rev-vdW-DF2 predicts that CH$_2$C(O)CHC(CH$_2$)O(ads) → CH$_2$C(O)CHC(CH)O(ads) + H(ads) on the Ru(0001) surface has a carbon-hydrogen distance in the activated complex (bond being broken) of 1.65 angstrom, an imaginary frequency of the transition state (magnitude, rigid slab) of 831 cm^-1, a net Bader charge of the adsorbate at the transition state of -1.30 e and a ZPE difference between transition state and initial state of -0.19 eV.